Computed values

| compound | symmetry | system | theory | remark | result |
|---|---|---|---|---|---|
| adsorbate-free α-Al2O3(1-102) | - | ordered monolayer of the carboxylic acid C7H6O2 (R-COOH → RCOO* + H*, R = phenyl, H* on a surface anion), Γ = 4.11 molecules nm⁻², 2/cell | BEEF-vdW on rev-vdW-DF2 geometries | not checked against measurements | reaction energy per molecule relative to the uncoated surface and gas-phase molecules (negative = favorable) -2.89 eV |
| 4H-SiC | P63mc | As on Si's site next to interstitial H, on the quasi-cubic site of Si, net spin 1 μB at charge +1 and 0 μB at charge 0, in a metastable form at charge +1 | HISS + one-dimensional multiphonon theory with HSE06 coupling | one charge is never the lowest (negative U); such values missed their lab check badly, and real capture can be far faster | direct multiphonon-emission cross section for valence-band hole capture at 300 K, q = 0 1.6e-16 cm² |
| initially bare Rh(111), after adsorbing 4.0 O per nm² | - | reaction 1/2 O2(g) → O(surface), 0.75 nm² cell | r2SCAN+rVV10 | this method missed its lab check; r2SCAN+rVV10's magnetism here may be an artefact | average ΔE of reaction over the coverage range from zero to the present coverage -2.27 eV; mean ΔE_rxn from 1.3 nm⁻² up to this coverage -2.27 eV |
| Ti | P63/mmc | Cr on Ti's site at the top of the slip by 1/3[-12-10] on (10-10) | r²SCAN | this method probably overstates the magnetism | m_Cr at the fault-plane nearest site 3.21 μ_B; magnetic moment of Cr far from the fault 3.16 μ_B |